{"compound": "Sr4CaSi2", "space_group": "C2/m", "method": "r2SCAN", "net magnetic moment μ [μB/atom]": 0.00}
{"compound": "Cr2Ru2O11", "space_group": "Pmmn", "method": "r2SCAN+U+rVV10", "max. atomic moment [Bohr magnetons]": 0.72, "magnetisation μ_0M [T]": 0.00, "absolute value of the spin polarization at E_F [%]": 0.00, "E(lowest non-FM order) − E(FM) [meV per magnetic atom]": -47}